DFT results

Experimentally, unstrained ZnS (zinc blende, F-43m) has a band gap of 3.68 eV (direct, bulk). GW (G0W0@PBE) gives zinc-blende ZnS in F-43m (+0.75% shear strain between [001] and [110]) a theoretical band gap of 3.37 eV. PBE predicts that trigonal Ga2InNi6Mn3 in P-3m1 has a density of states within about 0.4 eV of the Fermi level of 0.686 states/eV per atom, a spin polarisation near the Fermi level of -28.22 % and a largest spin moment on one atom of 3.360 μB. PBEsol predicts that Hf5AlSiC3 in R3m has a lattice constant a of 3.257 Å, a lattice constant c of 49.21 Å, a density of 10.84 g/cm³, a mean distance to the nearest neighbour of 2.376 Å, a shortest distance from Al to its first shell of neighbours of 2.982 Å and a longest distance from Al to its first shell of neighbours of 3.257 Å. GLLB-SC gives cubic BiBa2SbO6 (biaxially strained by -1.2% in the (001) plane) a theoretical band gap of 3.16 eV. LDA predicts that L12 Pt3Sc has a bulk modulus of 247 GPa. PET-OMat-S (machine-learned potential) predicts that cubic BiPtY in F-43m (biaxially strained by -4.5% in the (111) plane) has an energy relative to the unstrained cell of 56.89 meV/atom and a mean in-plane stress, positive in tension of -8.335 GPa. PBE gives CuAu-ordered Ga2PAs in P-4m2 (-3% biaxial (001) strain at constant perpendicular cell length) an energy relative to the unstrained cell of 22.28 meV/atom and a mean in-plane stress, positive in tension of -5.623 GPa. vdW-DF-cx gives orthorhombic SnOsSe in Pmn21 (remark: without LO-TO splitting) a top optical phonon of 270 cm⁻¹. SCAN predicts that CdSe in Fm-3m (+1.2% uniaxial strain along [111]) has an energy relative to the unstrained cell of 0.759 meV/atom and a uniaxial stress, positive in tension of 1.087 GPa. PET-OMat-S (machine-learned potential) predicts that orthorhombic TaNb3CN3 in Pmm2 has a lowest optical phonon at the zone centre (negative if imaginary) of -152.2 cm⁻¹. MACE-MPA-0 (machine-learned potential) gives orthorhombic Ti2HfBa3O9 in Cmmm (uniaxially strained by -1% along [100]) an energy relative to the unstrained cell of 1.120 meV/atom and a uniaxial stress, positive in tension of -2.639 GPa. PET-OMat-S (machine-learned potential) predicts that ZnMnTe2 in P-3m1 (remark: not the ground state; without LO-TO splitting) has a top optical phonon of 154 cm⁻¹.